crystal  case  theory  remark  result
a-InGaZnO4 model prepared by cooling at 3 K/ps  O atom (bonded to 2 In and 1 Ga; to 2 In, 1 Ga and 1 Zn without the defect; 2.78 Å from the defect) at an O vacancy holding one H (charge -1; as H on metal; the missing O was bonded to 1 In, 1 Ga and 1 Zn; nearest metals In at 1.7 Å, Ga at 1.8 Å, Zn at 2.1 Å, Zn at 2.8 Å and Ga at 3.1 Å)  LAK on r2SCAN geometries  such values missed their lab check; a learned potential made the glass; metals trap two of the electrons, and in HSE06 such forms are almost never as stable as charge +1  ¹⁷O NMR quadrupolar coupling parameter C_Q 4.66 MHz
amorphous Ga-Zn mixed oxide with a molar Ga-to-Zn ratio of 1:2  O atom (bonded to 2 Ga and 1 Zn at 1.83 to 1.99 Å), quenched structure 2, no defects  r2SCAN  such values missed their lab check; a learned potential made the glass  ¹⁷O NMR quadrupolar coupling parameter C_Q 4.34 MHz; electric-field-gradient (EFG) asymmetry η 0.40
amorphous In2O3  O atom (bonded to 4 In; 3.71 Å from the defect) at interstitial H (charge -1; as H on metal; nearest metals In at 1.8 Å, In at 2.0 Å, In at 2.2 Å, In at 3.0 Å and In at 3.4 Å)  r2SCAN  such values missed their lab check; a learned potential made the glass; usually not the lowest form at this charge; includes a lasting rearrangement of the glass  ¹⁷O NMR quadrupolar coupling parameter C_Q -2.77 MHz; electric-field-gradient (EFG) asymmetry η 0.56
amorphous Ga-Zn mixed oxide with a molar Ga-to-Zn ratio of 2:1  O atom (bonded to 3 Ga and 1 Zn; 3.91 Å from the defect) at interstitial H (charge -1; as a hydroxyl; nearest metals Zn at 2.4 Å, Zn at 2.5 Å, Zn at 2.6 Å, Zn at 2.8 Å and Ga at 2.8 Å)  r2SCAN  such values missed their lab check; a learned potential made the glass; metals trap two of the electrons, and in HSE06 such forms are almost never as stable as charge +1; includes a lasting rearrangement of the glass  ¹⁷O NMR quadrupolar coupling parameter C_Q -3.38 MHz; electric-field-gradient (EFG) asymmetry η 0.67
amorphous Ga2O3  O atom (bonded to 3 Ga at 1.82 to 1.85 Å), quenched structure 3, no defects  HSE06 on r2SCAN geometries  such values missed their lab check; a learned potential made the glass  ¹⁷O NMR quadrupolar coupling parameter C_Q 5.77 MHz
amorphous In-Ga oxide (In:Ga = 2:1)  O atom (bonded to 2 In and 2 Ga at 1.89 to 2.47 Å), defect-free, quenched sample 1  r2SCAN with semicore states  such values missed their lab check; a learned potential made the glass; the sign means little, as η is near 1  ¹⁷O NMR quadrupolar coupling parameter C_Q -2.33 MHz
amorphous In-Ga mixed oxide with a molar In-to-Ga ratio of 1:1  O atom (bonded to 1 In and 2 Ga; 2.68 Å from the defect) at an O vacancy holding two H (charge 0; as two H on metals; the missing O was bonded to 1 In and 2 Ga; nearest metals Ga at 1.9 Å, Ga at 2.0 Å, In at 2.2 Å, In at 3.5 Å and Ga at 3.7 Å)  HSE06 on r2SCAN geometries  such values missed their lab check; a learned potential made the glass  ¹⁷O NMR quadrupolar coupling parameter C_Q 4.58 MHz
a-InGaZnO (In:Ga:Zn = 3:1:2)  O atom (bonded to 3 In; to 3 In and 1 Ga without the defect; 2.76 Å from the defect) at interstitial H (charge +1; as a hydroxyl; nearest metals In at 2.6 Å, In at 2.6 Å, In at 2.7 Å, Ga at 2.8 Å and Ga at 2.9 Å)  HSE06 on r2SCAN geometries  such values missed their lab check; a learned potential made the glass  ¹⁷O NMR quadrupolar coupling parameter C_Q 3.77 MHz
a-InGaZnO (In:Ga:Zn = 1:3:2)  O atom (bonded to 2 Ga and 1 Zn; 3.09 Å from the defect) at an O vacancy holding one H (charge -1; as H on metal; the missing O was bonded to 1 Ga and 3 Zn; nearest metals Ga at 1.6 Å, Zn at 1.6 Å, Ga at 2.0 Å, Ga at 3.2 Å and Ga at 3.3 Å)  LAK on r2SCAN geometries  such values missed their lab check; a learned potential made the glass; it may ionize in a larger cell; metals trap two of the electrons, and in HSE06 such forms are almost never as stable as charge +1  ¹⁷O NMR quadrupolar coupling parameter C_Q 3.87 MHz
amorphous In-Ga-Zn oxide (In:Ga:Zn = 5:1:6)  O atom (bonded to 3 In and 1 Zn at 1.98 to 2.35 Å), defect-free, quenched sample 2  HSE06 on r2SCAN geometries  such values missed their lab check; a learned potential made the glass  ¹⁷O NMR quadrupolar coupling parameter C_Q -3.74 MHz
a-InGaZnO (In:Ga:Zn = 4:1:1)  O atom (bonded to 2 In and 1 Ga; 2.99 Å from the defect) at interstitial H (charge -1; as H on metal; nearest metals In at 1.8 Å, In at 2.0 Å, In at 2.9 Å, In at 3.0 Å and Ga at 3.0 Å)  LAK on r2SCAN geometries  such values missed their lab check; a learned potential made the glass; usually not the lowest form at this charge  ¹⁷O NMR quadrupolar coupling parameter C_Q 5.02 MHz
a-InGaZnO (In:Ga:Zn = 4:2:3)  O atom (bonded to 1 In, 1 Ga and 2 Zn; 2.98 Å from the defect) at interstitial H (charge -1; as H on metal; nearest metals In at 1.7 Å, In at 2.1 Å, Zn at 2.9 Å, Ga at 3.0 Å and In at 3.1 Å)  LAK on r2SCAN geometries  such values missed their lab check; a learned potential made the glass; usually not the lowest form at this charge  ¹⁷O NMR quadrupolar coupling parameter C_Q -2.63 MHz
amorphous In-Ga oxide (In:Ga = 1:2)  O atom (bonded to 3 Ga at 1.87 to 1.93 Å), defect-free, quenched sample 2  r2SCAN  such values missed their lab check; a learned potential made the glass  ¹⁷O NMR quadrupolar coupling parameter C_Q 5.88 MHz; electric-field-gradient (EFG) asymmetry η 0.43
amorphous In-Zn mixed oxide with a molar In-to-Zn ratio of 1:3  O atom (bonded to 2 In and 2 Zn at 1.95 to 2.20 Å), quenched structure 1, no defects  LAK on r2SCAN geometries  such values missed their lab check; a learned potential made the glass  ¹⁷O NMR quadrupolar coupling parameter C_Q 2.78 MHz
amorphous In-Ga-Zn oxide (In:Ga:Zn = 1:4:1)  O atom (bonded to 1 In, 1 Ga and 1 Zn; 3.40 Å from the defect) at interstitial H (charge -1; as a hydroxyl; nearest metals Ga at 2.6 Å, In at 2.7 Å, In at 2.8 Å, In at 2.9 Å and Zn at 2.9 Å)  HSE06 on r2SCAN geometries  such values missed their lab check; a learned potential made the glass; metals trap two of the electrons, and in HSE06 such forms are almost never as stable as charge +1; includes a lasting rearrangement of the glass  ¹⁷O NMR quadrupolar coupling parameter C_Q 2.62 MHz
amorphous In-Ga-Zn oxide (In:Ga:Zn = 2:3:1)  O atom (bonded to 2 In and 1 Ga; 2.86 Å from the defect) at interstitial H (charge +1; as a hydroxyl; nearest metals Ga at 2.6 Å, In at 2.6 Å, Ga at 2.7 Å, In at 2.8 Å and In at 3.0 Å)  LAK on r2SCAN geometries  such values missed their lab check; a learned potential made the glass  ¹⁷O NMR quadrupolar coupling parameter C_Q 4.40 MHz
amorphous Ga-Zn mixed oxide with a molar Ga-to-Zn ratio of 1:1  O atom (bonded to 1 Ga and 2 Zn; 3.06 Å from the defect) at an O vacancy holding two H (charge +2; as one H on metal and a hydroxyl; the missing O was bonded to 2 Ga and 2 Zn; nearest metals Ga at 1.8 Å, Zn at 2.6 Å, Zn at 2.9 Å, Ga at 3.0 Å and Zn at 3.1 Å)  HSE06 on r2SCAN geometries  such values missed their lab check; a learned potential made the glass  ¹⁷O NMR quadrupolar coupling parameter C_Q 4.34 MHz
amorphous In-Ga-Zn oxide (In:Ga:Zn = 2:1:1)  O atom (bonded to 1 In, 1 Ga and 1 Zn; to 2 In, 1 Ga and 1 Zn without the defect; 2.62 Å from the defect) at an O vacancy holding one H (charge -1; as H on metal; the missing O was bonded to 1 In, 1 Ga and 1 Zn; nearest metals In at 2.2 Å, In at 2.6 Å, Ga at 3.3 Å, Zn at 3.6 Å and Ga at 3.8 Å)  LAK on r2SCAN geometries  such values missed their lab check; a learned potential made the glass; it may ionize in a larger cell; metals trap two of the electrons, and in HSE06 such forms are almost never as stable as charge +1; includes a lasting rearrangement of the glass  ¹⁷O NMR quadrupolar coupling parameter C_Q 5.84 MHz
a-InGaZnO (In:Ga:Zn = 1:2:1)  O atom (bonded to 1 In, 1 Ga and 1 Zn; to 1 In, 1 Ga and 2 Zn without the defect; 3.55 Å from the defect) at interstitial H (charge +1; as a hydroxyl; nearest metals Ga at 2.4 Å, Ga at 2.4 Å, Zn at 2.4 Å, Ga at 2.7 Å and Zn at 2.8 Å)  LAK on r2SCAN geometries  such values missed their lab check; a learned potential made the glass  ¹⁷O NMR quadrupolar coupling parameter C_Q 3.98 MHz
a-InGaZnO (In:Ga:Zn = 1:1:4)  O atom (bonded to 2 Ga and 1 Zn; 3.30 Å from the defect) at an O vacancy holding one H (charge +1; as H on metal; the missing O was bonded to 1 In, 1 Ga and 2 Zn; nearest metals Ga at 1.9 Å, Zn at 2.0 Å, In at 2.5 Å, Zn at 2.6 Å and Zn at 3.3 Å)  LAK on r2SCAN geometries  such values missed their lab check; a learned potential made the glass  ¹⁷O NMR quadrupolar coupling parameter C_Q 4.19 MHz